DFT results

B2 RhAl (Pm-3m), biaxially strained by +2% in the (111) plane by optPBE-vdW -> density of states within about 0.2 eV of the Fermi energy 0.370 states/eV per atom, mean magnitude of the group velocity on the Fermi surface 4.718 10⁵ m/s, strain-induced change in total energy 11.11 meV atom⁻¹, mean in-plane stress σ∥ (positive = tensile) 6.663 GPa